When a nearest-neighbor Ge_La–H_i pair in hexagonal La2O3 (charge +2, C1 symmetry, local vibrational mode: the 3rd highest of 3 found about its light atoms, a bend or wag of H across its bond to O) is calculated with r²SCAN, the harmonic wavenumber is 745 cm-1 and the harmonic wavenumber (¹⁸O in place of ¹⁶O at a nearby O) is 740 cm-1.
We ran GGA-PBEsol on the band of the O-H stretch of hydrogen-bonded OH bonded to Si (one mode per cell) at the reacting site before the step O-HfCl(OH)2* + H2O → O-Hf(OH)3* + HCl (earlier: HfCl4 binds at O-H and loses Cl as HCl, then H2O replaces the grafted group's Cl with OH, releasing HCl (twice)) on α-cristobalite SiO2(101) with 4.9 single silanols per nm² (1.6 nm² cell) (remark: such values missed their lab check in r2SCAN+rVV10) and found that its harmonic wavenumber is 3141 cm-1.